Simulation summary

formula	symmetry	method	log moment slope with log volume	hydrostatic bulk modulus [GPa]
MgMn2Fe2(PO4)4	Pm	r2SCAN+U	-0.19	56.7
BaSr$_{2}$	Immm	r²SCAN	0.55	10.3
Ni$_{2}$Ir	Cmcm	r²SCAN	5.51	231
FeNi2Rh5	I4/mmm	r²SCAN	1.37	237
EuGaGe	P6$_{3}$/mmc	r²SCAN	0.04	52.4
PtCr$_{2}$Te$_{6}$	P$\bar{3}$1m	r2SCAN+rVV10	0.33	34.9
Co6AlSi	P4/mmm	r²SCAN	0.73	205
ScZr$_{2}$Mn$_{9}$	C2	r²SCAN	1.05	69.7